First-principles data

r2SCAN run on Rb2PoCl6 (I4/m, #87), substitutional tellurium impurity at the polonium site (Te_Po), on 1 of 4 sublattice sites finished: unit cell dimension a = 7.295 angstrom, c = 10.54 angstrom, mean dopant-site bond length (CN = 6) = 2.549 angstrom, ΔV/V (per-atom volumes) = -0.823 %